| compound | space group | case | theory | remark | result |
|---|---|---|---|---|---|
| Zr$_{3}$TiSb$_{2}$As$_{2}$ | P-6m2 | - | rMS-RPBEl | - | density of states within about 0.4 eV of the Fermi level 0.367 states/eV per atom |
| CoPdNi$_{4}$ | C2/m | +3% strain along the [100] axis, no transverse cell relaxation | GGA-PBEsol | - | mean distance to the nearest neighbour 2.473 Å; shortest distance from Pd to its first shell of neighbours 2.531 Å; longest distance from Pd to its first shell of neighbours 2.599 Å |
| HfMnC | P-62m | - | GGA-PBEsol | - | formation energy -0.46 eV/atom |
| double perovskite barium magnesium tungstate | Fm-3m | - | GGA-PBEsol | - | onset of strong absorption (10 per μm) 3.503 eV; reflectance at 589 nm 17.68 %; refractive index at 589 nm 2.451; extinction coefficient at 589 nm 0.000; refractive index at 193 nm 2.107; extinction coefficient at 193 nm 0.201 |
| L21 TaCo$_{2}$Al | - | - | GGA-PBEsol | - | orbital moment of the most magnetic element 0.053 μB |
| Cs$_{2}$CuAuI$_{6}$ | I4/mmm | - | GGA-PBEsol | - | formation energy -0.91 eV/atom |
| ordered Mg$_{0.5}$Zn$_{0.5}$Se | R3m | - | r2SCAN+D4 | - | hole mass (harmonic mean over directions) 0.416 m_e |
| CaAl$_{2}$Bi$_{2}$ | P6$_{3}$/mmc | using the CaIn$_{2}$Bi$_{2}$ cell parameters | MACE-MPA-0 (machine-learned potential) | - | bulk modulus 20 GPa |
| AgSbTe | Pnma | - | GGA-PBEsol | without LO-TO splitting | highest zone-center phonon 179 cm-1 |
| CsRbCu$_{4}$As$_{2}$ | Pmm2 | - | r²SCAN | - | density of states within about 0.2 eV of the Fermi level 0.134 states/eV per atom |
| Nb6FeSn2 | P-62m | - | LDA | doubtful: it includes the strain energy of another functional's geometry | formation energy -0.12 eV/atom |
| CsSnBr3 | P4/mbm | +3% biaxial strain in the (001) plane | M06-2X | - | computed smallest direct gap 3.343 eV |
| TlPtF$_{3}$ | Pm-3m | - | BLYP | without LO-TO splitting | highest zone-center phonon 364 cm-1 |
| HfSn2TiS8 | C2/m | - | PET-OMAD-S (machine-learned potential) | - | formation energy -0.90 eV/atom |
| Sr$_{3}$NiAs$_{2}$O$_{9}$ | P-3m1 | - | r2SCAN+SOC | - | density of states within about 0.4 eV of the Fermi level 0.256 states/eV per atom; largest spin moment on one atom 1.688 μB; largest orbital moment on one atom, in size 0.090 μB |
| Ag2PbSiO4 | I-4 | - | MACE-MPA-0 (machine-learned potential) | - | volume 15.0 Å³/atom |
| UNiP$_{2}$ | P4/nmm | - | GGA-PBEsol | - | density of states within about 0.2 eV of the Fermi level 1.297 states/eV per atom; spin polarisation near the Fermi level 63.53 %; shear modulus (Hill average) 72.30 GPa; Young's modulus (Hill average) 188.1 GPa; elastic constant C11 262.5 GPa; elastic constant C12 103.5 GPa |
| Cs2AuH5 | I4mm | -1% biaxial strain in the (001) plane | MS2 | - | volume 22.8 Å³/atom |
| Nb3Ta2Mo4 | P-3m1 | - | GGA-PBEsol | - | volume 16.4 Å³/atom |
| Fe5Pt4Ni | P4/mmm | +0.75% uniaxial strain along [001] | HSE12s | - | density of states within about 0.2 eV of the Fermi level 0.400 states/eV per atom; spin polarisation near the Fermi level -47.10 %; largest spin moment on one atom 3.551 μB |
| FePt$_{2}$Zn | Pmmm | parallel spins | AM05 | - | magnetic moment 0.89 μB/atom |
| Fe$_{6}$InSi | R-3m | ferromagnetic | LDA | - | volume 11.4 Å³/atom |
| TiNbPt$_{3}$Al$_{3}$ | Pmm2 | - | HSE | - | computed band gap 0.00 eV |
| CuNbO3 | C2/m | - | GGA-PBEsol | - | formation energy -2.03 eV/atom |